Simulation summary

When AgCuAl₂Te₄ (I-4) is calculated with r²SCAN, without spin-orbit coupling, at 300 K, the density-of-states mass of the electrons is 0.15 mₑ and the density-of-states mass of the holes is 0.80 mₑ.
When ZnHfF₆ (Fm-3m) is calculated with r²SCAN+rVV10, the density-of-states mass of the electrons is 0.59 mₑ, the density-of-states mass of the holes is 13.35 mₑ, the electrons' least distance to the next band, among the states near their edge is 0.86 eV, the electron mass in the lightest direction is 0.59 mₑ, the electron mass in the heaviest direction is 0.59 mₑ and the distance from the electrons' edge to the other spin's is 0.00 eV.
When α-NaCoO₂ is calculated with r²SCAN+rVV10, the density-of-states mass of the electrons is 4.32 mₑ, the density-of-states mass of the holes is 13.30 mₑ, the electrons' least distance to the next band, among the states near their edge is 0.68 eV, the electron mass in the lightest direction is 1.13 mₑ, the electron mass in the heaviest direction is 1.88 mₑ and the distance from the electrons' edge to the other spin's is 0.00 eV.
When CuBe₂InS₄ (I-42m) is calculated with r2SCAN, the density-of-states mass of the electrons is 0.32 mₑ, the density-of-states mass of the holes is 2.26 mₑ, the electrons' least distance to the next band, among the states near their edge is 0.77 eV, the electron mass in the lightest direction is 0.28 mₑ, the electron mass in the heaviest direction is 0.49 mₑ and the distance from the electrons' edge to the other spin's is 0.00 eV.
We ran r²SCAN+rVV10 on antiperovskite Ca₃BiN (Pm-3m) and found that its density-of-states mass of the electrons is 0.50 mₑ, its density-of-states mass of the holes is 0.52 mₑ, its electrons' least distance to the next band, among the states near their edge is 0.00 eV, its electron mass in the lightest direction is 0.27 mₑ, its electron mass in the heaviest direction is 0.27 mₑ and its distance from the electrons' edge to the other spin's is 0.00 eV.
We ran r²SCAN, without spin-orbit coupling, at 300 K on Ruddlesden–Popper Ba₃Sn₂O₇ and found that its density-of-states mass of the electrons is 0.39 mₑ and its density-of-states mass of the holes is 9.84 mₑ.
We ran r2SCAN on MgZn7O8 (P3m1) and found that its density-of-states mass of the electrons is 0.23 mₑ, its density-of-states mass of the holes is 3.23 mₑ, its electrons' least distance to the next band, among the states near their edge is 4.41 eV, its electron mass in the lightest direction is 0.24 mₑ, its electron mass in the heaviest direction is 0.24 mₑ and its distance from the electrons' edge to the other spin's is 0.00 eV.
We ran r²SCAN+rVV10 on RbLaW₂O₈ (C2/m) and found that its density-of-states mass of the electrons is 9.28 mₑ, its density-of-states mass of the holes is 7.22 mₑ, its electrons' least distance to the next band, among the states near their edge is 0.00 eV, its electron mass in the lightest direction is 4.99 mₑ, its electron mass in the heaviest direction is 10.07 mₑ and its distance from the electrons' edge to the other spin's is 0.00 eV.
We ran r2SCAN on Mg₂ZnO₃ (P-3m1) and found that its density-of-states mass of the electrons is 0.34 mₑ, its density-of-states mass of the holes is 4.42 mₑ, its electrons' least distance to the next band, among the states near their edge is 3.26 eV, its electron mass in the lightest direction is 0.35 mₑ, its electron mass in the heaviest direction is 0.35 mₑ and its distance from the electrons' edge to the other spin's is 0.00 eV.
We ran r²SCAN+rVV10, without spin-orbit coupling, at 300 K on ordered Mg₀.₅Cd₀.₅Se (P-4m2) and found that its density-of-states mass of the electrons is 0.17 mₑ and its density-of-states mass of the holes is 2.03 mₑ.
When Mg2GaPN4 (Pc) is calculated with r²SCAN+rVV10, the density-of-states mass of the electrons is 0.34 mₑ, the density-of-states mass of the holes is 1.71 mₑ, the electrons' least distance to the next band, among the states near their edge is 1.52 eV, the electron mass in the lightest direction is 0.34 mₑ, the electron mass in the heaviest direction is 0.36 mₑ and the distance from the electrons' edge to the other spin's is 0.00 eV.
When MgCN₂ (R-3m) is calculated with r2SCAN, the density-of-states mass of the electrons is 2.24 mₑ, the density-of-states mass of the holes is 3.24 mₑ, the electrons' least distance to the next band, among the states near their edge is 3.02 eV, the electron mass in the lightest direction is 0.77 mₑ, the electron mass in the heaviest direction is 1.08 mₑ and the distance from the electrons' edge to the other spin's is 0.00 eV.
We ran a calculation of effective masses (r²SCAN on HSE06's structure, without spin-orbit coupling) on ZnAl₂GeN₄ (I-42m) and found that its density-of-states mass of the electrons is 0.28 mₑ, its density-of-states mass of the holes is 3.45 mₑ, its mean hole mass is 1.22 mₑ, its electrons' least distance to the next band, among the states near their edge is 0.71 eV, its electron mass in the lightest direction is 0.26 mₑ and its electron mass in the heaviest direction is 0.34 mₑ.
We ran r2SCAN on ilmenite-type LiAsO₃ and found that its density-of-states mass of the electrons is 0.56 mₑ, its density-of-states mass of the holes is 14.58 mₑ, its electrons' least distance to the next band, among the states near their edge is 1.83 eV, its electron mass in the lightest direction is 0.50 mₑ, its electron mass in the heaviest direction is 0.77 mₑ and its distance from the electrons' edge to the other spin's is 0.00 eV.
We ran r²SCAN+rVV10, without spin-orbit coupling, at 300 K on ordered InSe₀.₅S₂.₅ (P1) and found that its density-of-states mass of the electrons is 5.52 mₑ and its density-of-states mass of the holes is 4.49 mₑ.
We ran r2SCAN on AgBiI₄ (Imma) and found that its density-of-states mass of the electrons is 0.71 mₑ, its density-of-states mass of the holes is 4.17 mₑ, its mean hole mass in r2SCAN is 1.43 mₑ, its electrons' least distance to the next band, among the states near their edge is 0.44 eV, its electron mass in the lightest direction is 0.23 mₑ and its electron mass in the heaviest direction is 0.73 mₑ.